DFT results

Q: What does r²SCAN+rVV10 give for BeThO3 (space group P21)?
A: The energy above the convex hull of competing phases is 234 meV per atom.

Q: What does r²SCAN+rVV10 give for CaGeP2S6 (space group P21)?
A: The energy above the convex hull of competing phases is 29 meV per atom.

Task: estimate the DFT (r2SCAN) result for GaAlW2O8 (space group Cm).
Answer: energy above the convex hull of competing phases 1 meV per atom

Q: What does DFT (r2SCAN) give for ZnAl2P4 (space group No. 33)?
A: The energy above the convex hull of competing phases is 67 meV per atom.

Task: estimate the DFT (r2SCAN) result for LiYZnN2 (space group P3m1).
Answer: energy above the convex hull of competing phases 15 meV per atom

Q: What does DFT (r2SCAN) give for Zr3Pb (space group I4/mmm)?
A: The energy above the convex hull of competing phases is 42 meV per atom and the D(E_F) is 0.88 per eV per atom.

Q: What does DFT (r2SCAN) give for LiSnSb (space group No. 160)?
A: The energy above the convex hull of competing phases is 56 meV per atom and the D(E_F) is 0.14 per eV per atom.

Q: What does DFT (r2SCAN) give for Ga2O3 (space group No. 9)?
A: The energy above the convex hull of competing phases is 27 meV per atom.

Task: estimate the DFT (r2SCAN) result for Yb3HgPbH2 (space group I4mm).
Answer: energy above the convex hull of competing phases 17 meV per atom and D(E_F) 0.64 per eV per atom

Q: What does r²SCAN+U give for La2CoGaO6 (space group No. 148)?
A: The energy above the convex hull of competing phases is -3 meV per atom.

Q: What does r²SCAN+rVV10 give for Li2Si6O13 (space group Cc)?
A: The energy above the convex hull of competing phases is 31 meV per atom.

Q: What does DFT (r2SCAN) give for CaBeB2O5 (space group No. 14)?
A: The energy above the convex hull of competing phases is -2 meV per atom.

Task: estimate the DFT (r2SCAN) result for CoNiBeSi (space group No. 216).
Answer: energy above the convex hull of competing phases 8 meV per atom and D(E_F) 0.21 per eV per atom

Task: estimate the r²SCAN+D3 result for Y(NH2)3 (space group No. 161).
Answer: energy above the convex hull of competing phases 10 meV per atom

Q: What does r²SCAN+rVV10 give for Tl2SeO3 (space group Cm)?
A: The energy above the convex hull of competing phases is 7 meV per atom.

Task: estimate the DFT (r2SCAN) result for Zr4BN3 (space group Pm-3m).
Answer: energy above the convex hull of competing phases 13 meV per atom and D(E_F) 0.30 per eV per atom

Q: What does r²SCAN+rVV10 give for Rb2SiTe3 (space group P-1)?
A: The energy above the convex hull of competing phases is 8 meV per atom.

Q: What does DFT (r2SCAN) give for Y2InH2 (space group I4/mmm)?
A: The energy above the convex hull of competing phases is -40 meV per atom and the D(E_F) is 0.25 per eV per atom.

Task: estimate the r²SCAN+rVV10 result for ZnSb2 (space group No. 96).
Answer: energy above the convex hull of competing phases 73 meV per atom

Task: estimate the r²SCAN+rVV10 result for HfMoTe (space group No. 129).
Answer: energy above the convex hull of competing phases 151 meV per atom and D(E_F) 0.26 per eV per atom

Q: What does DFT (r2SCAN) give for ZrIrH6 (space group No. 216)?
A: The energy above the convex hull of competing phases is 24 meV per atom and the D(E_F) is 0.37 per eV per atom.

Task: estimate the r²SCAN+rVV10 result for CuBeF4 (space group No. 14).
Answer: energy above the convex hull of competing phases 33 meV per atom

Q: What does r²SCAN+rVV10 give for AuAlS2 (space group No. 166)?
A: The energy above the convex hull of competing phases is -40 meV per atom.

Task: estimate the DFT (r2SCAN) result for KNa2B3O6 (space group C2/c).
Answer: energy above the convex hull of competing phases 17 meV per atom

Q: What does r²SCAN+D4 give for Li3YBi2Se2S4 (space group No. 164)?
A: The energy above the convex hull of competing phases is 11 meV per atom.

Q: What does DFT (r2SCAN) give for La4Th (space group I4/m)?
A: The energy above the convex hull of competing phases is 36 meV per atom and the D(E_F) is 1.63 per eV per atom.

Task: estimate the DFT (r2SCAN) result for Sr6In4Pb (space group P4/mmm).
Answer: energy above the convex hull of competing phases 52 meV per atom and D(E_F) 0.52 per eV per atom

Q: What does DFT (r2SCAN) give for ThTe (space group Pm-3m)?
A: The energy above the convex hull of competing phases is -58 meV per atom and the D(E_F) is 0.43 per eV per atom.

Q: What does r²SCAN+rVV10 give for KNaLi12S7 (space group No. 174)?
A: The energy above the convex hull of competing phases is 32 meV per atom and the cohesive energy per atom is 3.50 eV/atom.

Task: estimate the DFT (r2SCAN) result for Na5Li4Ta3S12 (space group No. 121).
Answer: energy above the convex hull of competing phases 29 meV per atom

Task: estimate the DFT (r2SCAN) result for Bi2ZnPdO6 (space group No. 14).
Answer: energy above the convex hull of competing phases 35 meV per atom

Task: estimate the DFT (r2SCAN) result for Ti3Co3B2P (space group No. 189).
Answer: energy above the convex hull of competing phases 77 meV per atom and D(E_F) 0.30 per eV per atom